First-principles data

* BaV3O8 in P21/m: PBEsol+U strongest IR peak position 750 cm-1, infrared intensity IIR of the strongest IR-active phonon 3712 km/mol, infrared intensity sum 14006 km/mol, highest longitudinal-optic (LO) polar mode frequency 1038 cm-1
* hafnium oxide (HfO2) in Pca21: r²SCAN strongest IR peak position 392 cm-1, infrared intensity IIR of the strongest IR-active phonon 556 km/mol, infrared intensity sum 3104 km/mol, highest longitudinal-optic (LO) polar mode frequency 789 cm-1
* CuAuF5 in P-1: r²SCAN and HSE06 strongest IR peak position 566 cm-1, infrared intensity IIR of the strongest IR-active phonon 474 km/mol, infrared intensity sum 1483 km/mol, highest longitudinal-optic (LO) polar mode frequency 667 cm-1
* Cu2NiO4 in C2/c: r²SCAN+U and HSE06 strongest IR peak position 674 cm-1, infrared intensity IIR of the strongest IR-active phonon 522 km/mol, infrared intensity sum 2314 km/mol, highest longitudinal-optic (LO) polar mode frequency 711 cm-1
* La3MoO6 in R-3: r²SCAN+U and HSE06 strongest IR peak position 303 cm-1, infrared intensity IIR of the strongest IR-active phonon 1492 km/mol, infrared intensity sum 8875 km/mol, highest longitudinal-optic (LO) polar mode frequency 586 cm-1
* InGaVF6 in P312: r²SCAN+U and HSE06 strongest IR peak position 388 cm-1, infrared intensity IIR of the strongest IR-active phonon 833 km/mol, infrared intensity sum 2126 km/mol, highest longitudinal-optic (LO) polar mode frequency 520 cm-1
* Ba4Sb2O9 in P63/m: r²SCAN strongest IR peak position 642 cm-1, infrared intensity IIR of the strongest IR-active phonon 2333 km/mol, infrared intensity sum 9331 km/mol, highest longitudinal-optic (LO) polar mode frequency 715 cm-1
* Ba3SbP in P21/c: r²SCAN+rVV10 and r²SCAN strongest IR peak position 204 cm-1, infrared intensity IIR of the strongest IR-active phonon 560 km/mol, infrared intensity sum 1988 km/mol, highest longitudinal-optic (LO) polar mode frequency 244 cm-1
* KMo2O2Cl7 in C2/c: r²SCAN+U+rVV10 and HSE06 strongest IR peak position 1030 cm-1, infrared intensity IIR of the strongest IR-active phonon 625 km/mol, infrared intensity sum 2202 km/mol, highest longitudinal-optic (LO) polar mode frequency 1048 cm-1
* Ca6GaN5 in P63/mcm: r²SCAN strongest IR peak position 664 cm-1, infrared intensity IIR of the strongest IR-active phonon 2337 km/mol, infrared intensity sum 10223 km/mol, highest longitudinal-optic (LO) polar mode frequency 716 cm-1
* Zn2BeO3 in Imm2: r²SCAN strongest IR peak position 471 cm-1, infrared intensity IIR of the strongest IR-active phonon 812 km/mol, infrared intensity sum 3793 km/mol, highest longitudinal-optic (LO) polar mode frequency 883 cm-1
* MgCrO4 in Cmcm: r²SCAN strongest IR peak position 844 cm-1, infrared intensity IIR of the strongest IR-active phonon 986 km/mol, infrared intensity sum 3730 km/mol, highest longitudinal-optic (LO) polar mode frequency 1053 cm-1
* Sc4O4S3 in Amm2: r²SCAN strongest IR peak position 396 cm-1, infrared intensity IIR of the strongest IR-active phonon 3152 km/mol, infrared intensity sum 11117 km/mol, highest longitudinal-optic (LO) polar mode frequency 624 cm-1
* wurtzite copper(I) iodide: r²SCAN+rVV10 and r²SCAN strongest IR peak position 139 cm-1, infrared intensity IIR of the strongest IR-active phonon 41.1 km/mol, infrared intensity sum 64.0 km/mol, highest longitudinal-optic (LO) polar mode frequency 156 cm-1 [experiment: CuI (zincblende, F-43m): zone-centre LO phonon = 18.7 meV (4 K)]
* C16H20MnN8O6 in P-1: r²SCAN+rVV10 and HSE06 strongest IR peak position 3359 cm-1, infrared intensity IIR of the strongest IR-active phonon 5859 km/mol, infrared intensity sum 20398 km/mol, highest longitudinal-optic (LO) polar mode frequency 3388 cm-1
* Ba2MgBi2 in Cmc21: r²SCAN+rVV10 and r²SCAN strongest IR peak position 218 cm-1, infrared intensity IIR of the strongest IR-active phonon 190 km/mol, infrared intensity sum 885 km/mol, highest longitudinal-optic (LO) polar mode frequency 229 cm-1
* Gd2CuO4 in Cmce: r²SCAN and HSE06 strongest IR peak position 314 cm-1, infrared intensity IIR of the strongest IR-active phonon 1165 km/mol, infrared intensity sum 5302 km/mol, highest longitudinal-optic (LO) polar mode frequency 637 cm-1
* SrCeN2 in R-3m: r²SCAN strongest IR peak position 175 cm-1, infrared intensity IIR of the strongest IR-active phonon 5575 km/mol, infrared intensity sum 7264 km/mol, highest longitudinal-optic (LO) polar mode frequency 510 cm-1
* SrLu2O4 in Cmcm: r²SCAN strongest IR peak position 246 cm-1, infrared intensity IIR of the strongest IR-active phonon 1760 km/mol, infrared intensity sum 5294 km/mol, highest longitudinal-optic (LO) polar mode frequency 626 cm-1
* LiScS2 in R-3m: r²SCAN strongest IR peak position 228 cm-1, infrared intensity IIR of the strongest IR-active phonon 2081 km/mol, infrared intensity sum 2871 km/mol, highest longitudinal-optic (LO) polar mode frequency 404 cm-1
* RbNaTiO3 in C2/c: r²SCAN strongest IR peak position 355 cm-1, infrared intensity IIR of the strongest IR-active phonon 1433 km/mol, infrared intensity sum 3842 km/mol, highest longitudinal-optic (LO) polar mode frequency 863 cm-1
* BiO2 in Pnna: r²SCAN strongest IR peak position 548 cm-1, infrared intensity IIR of the strongest IR-active phonon 498 km/mol, infrared intensity sum 2986 km/mol, highest longitudinal-optic (LO) polar mode frequency 651 cm-1
* Tl3NbS4 in I-43m: r²SCAN+rVV10 and r²SCAN strongest IR peak position 420 cm-1, infrared intensity IIR of the strongest IR-active phonon 1345 km/mol, infrared intensity sum 2281 km/mol, highest longitudinal-optic (LO) polar mode frequency 438 cm-1
* Ni5O8 in R-3m: r²SCAN+U and HSE06 strongest IR peak position 559 cm-1, infrared intensity IIR of the strongest IR-active phonon 2331 km/mol, infrared intensity sum 7119 km/mol, highest longitudinal-optic (LO) polar mode frequency 677 cm-1
* Na3Mg(CO3)(PO4) in P21/m: r²SCAN strongest IR peak position 1427 cm-1, infrared intensity IIR of the strongest IR-active phonon 1000 km/mol, infrared intensity sum 6581 km/mol, highest longitudinal-optic (LO) polar mode frequency 1595 cm-1
* Li2CuW2O8 in P-1: r²SCAN and HSE06 strongest IR peak position 555 cm-1, infrared intensity IIR of the strongest IR-active phonon 3174 km/mol, infrared intensity sum 12069 km/mol, highest longitudinal-optic (LO) polar mode frequency 956 cm-1
* Ca3BN3 in P4/mmm: r²SCAN strongest IR peak position 240 cm-1, infrared intensity IIR of the strongest IR-active phonon 2281 km/mol, infrared intensity sum 6835 km/mol, highest longitudinal-optic (LO) polar mode frequency 1775 cm-1
* Cd3PCl3 in P-3m1: r²SCAN+rVV10 and r²SCAN strongest IR peak position 116 cm-1, infrared intensity IIR of the strongest IR-active phonon 165 km/mol, infrared intensity sum 1094 km/mol, highest longitudinal-optic (LO) polar mode frequency 395 cm-1
* SrAl2Te2Se2 in Cccm: r²SCAN+rVV10 and r²SCAN strongest IR peak position 329 cm-1, infrared intensity IIR of the strongest IR-active phonon 575 km/mol, infrared intensity sum 2051 km/mol, highest longitudinal-optic (LO) polar mode frequency 384 cm-1
* Ba4BiInO8 in Cmmm: r²SCAN strongest IR peak position 291 cm-1, infrared intensity IIR of the strongest IR-active phonon 1385 km/mol, infrared intensity sum 9791 km/mol, highest longitudinal-optic (LO) polar mode frequency 637 cm-1
* La3AuO6 in P2/m: r²SCAN strongest IR peak position 260 cm-1, infrared intensity IIR of the strongest IR-active phonon 1401 km/mol, infrared intensity sum 8128 km/mol, highest longitudinal-optic (LO) polar mode frequency 660 cm-1
* Ba2MgO3 in C2/c: r²SCAN strongest IR peak position 484 cm-1, infrared intensity IIR of the strongest IR-active phonon 489 km/mol, infrared intensity sum 3706 km/mol, highest longitudinal-optic (LO) polar mode frequency 682 cm-1